Simulation summary

| Compound | Space group | Case | Theory | Remark | Result |
|---|---|---|---|---|---|
| amorphous InGaZnO4 of low density (5.53 g/cm³) | - | In atom (bonded to 5 O; 3.17 Å from the defect) at interstitial H (charge -1; as H on metal; nearest metals Zn at 1.6 Å, Ga at 2.0 Å, Zn at 3.0 Å, Zn at 3.1 Å and In at 3.2 Å) | r2SCAN meta-GGA | not checked against measurements; a learned potential made the glass; usually not the lowest form at this charge; without the cell's charged background, about 0.2 eV higher per unit of positive charge; with the core hole its sign may differ | initial-state In 1s binding energy relative to the average for indium in the defect-free film -0.25 eV; initial-state In 1s core-level shift (CLS) from the same atom's binding energy in the pristine structure -0.11 eV |
| reaction TiCp(NH)* → Ti(NH)* + (Cp)* on N/Ti-terminated TiN(100) | - | - | optB88-vdW//rev-vdW-DF2 | the same calculation in rev-vdW-DF2 missed its lab check | forward barrier E_a,fwd, referenced to the adsorbed reactant 1.99 eV |
| loss of one I atom from adsorbed AlI₂ to the surface, forming AlI* and I*, on Al-terminated Al₃Ta(110) | - | - | RPBE//rev-vdW-DF2 | this method puts whole depositions too far uphill; the surface itself rearranges | reaction energy with each species adsorbed separately 0.37 eV |
| tetragonal ZrO₂ (zirconium oxide) | P4₂/nmc, No. 137 | Cd_Zr defect, chemical potentials referenced to the elemental phases | rev-vdW-DF2 with HSE06 band edges | not checked against measurements | formation energy ΔE_f with the Fermi level at the center of the bandgap 7.56 eV; equilibrium charge state for a mid-gap Fermi level -2 e |
| Rh-site Al at a CsCl-type RhAl asymmetrical GB (Σ75, (3 4̄ 0)/(2 1̄1 10), 52.2°) | - | energetically preferred among the arrangements tried, N_antisite/A = 6.01 nm⁻² | r2SCAN meta-GGA | not checked against measurements | avg. segregation energy per anti-site atom (ref. substitutional site in bulk RhAl, negative = attractive) -1.86 eV |
| gaseous MoF5(SMe) | - | - | PBE0-D3(BJ) | - | min. d(Mo-F) (central atom–ligand) 1.827 angstrom; r_max(Mo–F), central atom to ligand 1.843 angstrom; coordination bond length Mo-S, central atom to ligand 2.316 angstrom; intrinsic atomic orbital charge on the central Mo 2.07 e; QTAIM charge on the central Mo 2.97 e |
| layered h-AlN (constrained flat) with 6.25 cat.% Zn and charge-compensating nitrogen vacancies (2.08% of N sites) | - | zero external stress, random alloy modelled by one Al₄₅Zn₃N₄₇ SQS | DFT-LDA | not checked against measurements | E − E_wz 155.4 meV per formula unit |
| fluorinated (111)-oriented slab of bixbyite Y₂O₃ with 3.1 × 10¹⁴ fluorine atoms per cm² | - | reaction Y* + 3 F* + HCl(g) → Y vacancy + YF2Cl(g) + HF(g) at a top Y atom (originally bonded to 3 O and 3 F), 1.94 nm² surface cell | ωB97M-V//r²SCAN+rVV10 | r2SCAN+rVV10 missed its lab check on which materials etch | overall reaction energy per atom removed 9.00 eV |
| the reaction Rh(acac)(CO)2* → Rh(CH3C(O)CHC(CH2)O)(CO)2* + H* on Rh(111) precovered with 10.2 O per nm² | - | 1.57 nm² cell, acac: acetylacetonate | optB88-vdW//rev-vdW-DF2 | the same calculation in rev-vdW-DF2 missed its lab check on clean surfaces' barriers; it binds differently on the clean surface | coverage-induced shift of the transition-state energy from its clean-surface value, both relative to the gas phase 3.05 eV |
| loss of one I atom from adsorbed SiI₃ to the surface, forming SiI₂* and I*, on Si-terminated Mo₃Si(110) | - | - | r²SCAN+rVV10//rev-vdW-DF2 | the same calculation in rev-vdW-DF2 missed its lab check | forward barrier E_a,fwd, referenced to the adsorbed reactant 0.18 eV |
| Si₃N₄ (amorphous, 4.3 NH₂ + 4.3 NH per nm²) | - | I atom (bonded to Si) of intact adsorbed SiH2I2, adsorbed at a surface density of 0.86 × 10¹⁴ per cm² | r²SCAN+rVV10 | one small patch, and a learned potential made the glass; the surface is metastable, as it has a lower form; partly dissociated, with a bond stretched by over 18% | I–Si bond length 2.45 angstrom; z coordinate relative to the highest non-hydrogen atom of the slab without adsorbate 2.2 angstrom |
| Hf₀.₅Zr₀.₅O₂ in the polar orthorhombic Pca2_1 phase | - | (001) layer under equibiaxial strain of -3%, one Hf₁₆Zr₁₆O₆₄ special quasi-random cell, domain-wall-free polarization reversal through the tetragonal phase | DFT (PBEsol) | the same calculation in r2SCAN+rVV10 missed its lab check; real films switch at far lower fields | intrinsic coercive field for forward switching, from the steepest slope of the energy path 15.4 MV/cm; intrinsic coercive field from the maximum slope of the switching path, backward 15.4 MV/cm |
| orthorhombic TiSi₂ (titanium disilicide) | Fddd, No. 70 | interstitial nitrogen diffusion | RPBE on rescaled r²SCAN geometries | not checked against measurements | activation barrier for 3D migration neglecting zero-point vibrational energy 0.88 eV; E_m for 3D diffusion (incl. r2SCAN ZPE) 0.84 eV |
| gas-phase reaction SiH3F → SiHF + H2 | - | - | r²SCAN+rVV10//PBE0-D3(BJ) | the same calculation in ωB97M-V missed its lab check on main-group barriers | enthalpy of activation at 298 K for a single step 256.8 kJ/mol |
| fluorine-on-oxygen substitutional defect in amorphous indium-gallium-zinc oxide (In:Ga:Zn molar ratio of 10:1:1) | - | host O site (original neighbors: Ga 1.83 Å, Zn 1.94 Å, In 2.13 Å), Fermi level: CBM, references: 1/2 F₂, 1/2 O₂ | r2SCAN meta-GGA | a learned potential made the glass; not checked against measurements; one site in one model; may include the glass's own relaxation | energy required to form the defect in charge state +1 -1.87 eV |
| tetragonal Nb₃Ga₂ | P4/mbm, No. 127 | geometry optimized at the r²SCAN level | DFT (PBEsol) | - | average carrier speed at the Fermi level 4.79 ×10⁵ m/s |
| m-hafnium dioxide | - | Sc_Hf defect, total spin moment of 2 μB in the +1 charge state and 1 μB in the 0 charge state | DD-r²SCAN + one-dimensional multiphonon theory with HSE06 coupling | the same atoms are lower as another defect; the carrier changes its orbital on the way; the host also self-traps holes; from an extrapolated curve; such values missed their lab check badly, and real capture can be far faster | direct non-radiative multiphonon capture cross-section for holes at 300 K, defect initially in charge state 0 8.6e-15 cm² |
| the reaction CH3CHCH* → CH2CHCH* + H* on Co/Si-terminated CoSi2(110) | - | - | optB88-vdW//rev-vdW-DF2 | not checked against measurements | reaction energy with each species adsorbed separately 0.11 eV |
| O_i in a-Ga-Zn-O (Ga:Zn = 5:1) | - | at a site where it rests at charge 0 as a peroxide ion, with O bonded to Ga at 1.84 Å, and O bonded to Ga at 1.87 Å, Ga at 1.93 Å, Fermi level at the conduction band minimum, against ½O2 | HSE06 (relaxed in HSE06) | a learned potential made the glass; not checked against measurements, and a related check on crystals missed; one site in one model | energy required to form the defect in charge state 0 1.35 eV; energy required to form the defect in charge state -2 -2.01 eV |
| coordination change from octahedral [SnF₂(OH)₃(H₂O)]⁻ to trigonal bipyramidal [SnF₂(OH)₃]⁻ in aqueous medium (spin multiplicity 1 for both) | - | H₂O(l) used to balance the equation | PBE0-D3(BJ)/SMD//B3LYP-D4 with no outer waters | not checked against measurements | standard Gibbs energy change at 25 °C -3.9 kJ/mol |
| the gas-phase dissociative electron attachment e⁻ + BCl2(O2CH) → BCl2 + O2CH⁻ | - | - | B2GP-PLYP-D3(BJ)//ωB97X-D3(BJ) | not checked against measurements | thermodynamic threshold energy at 0 K 2.09 eV |
| amorphous indium-zinc oxide (5:1 In:Zn) | - | In atom (neighbours O at 2.08, 2.10, 2.17, 2.21 and 2.22 Å; nearest metal Zn at 2.92 Å; 1.98 Å from the defect) at an O vacancy (charge +1; the missing O was bonded to 3 In; nearest metals In at 2.0 Å, In at 2.0 Å, In at 2.3 Å, Zn at 3.4 Å and Zn at 3.5 Å) | r2SCAN meta-GGA | not checked against measurements; a learned potential made the glass; it may ionize in a larger cell; this method's Ga and In couplings were 30 to 70% too small in two measured radicals; the isotropic part lacks core polarization; this form is never the stable one in HSE06 | isotropic hyperfine interaction with the indium-115 nucleus 253 MHz; ¹¹⁵In hyperfine interaction along the principal axis of weakest coupling 243 MHz; ¹¹⁵In HFCC (intermediate-magnitude principal component) 243 MHz; principal value of A(¹¹⁵In) with the largest magnitude 273 MHz |
| cubic Ir (iridium) | Fm3̄m, No. 225 | (1 1 2) surface, stepped surface with (111) terraces, unreconstructed | DFT (PBEsol) | not checked against measurements | surface energy σ 3.17 J/m2 |
| O vacancy near the interface of orthorhombic Hf₀.₅Zr₀.₅O₂(100) on amorphous SiO₂ | - | d = 0.4 Å from interface 2 into the orthorhombic Hf₀.₅Zr₀.₅O₂ layer, nearest neighbours 1 Hf, 1 Zr | TASK | one site in one model; the same calculation in HSE06 missed its lab check | effective correlation energy U for defect charge q = +1 -0.11 eV |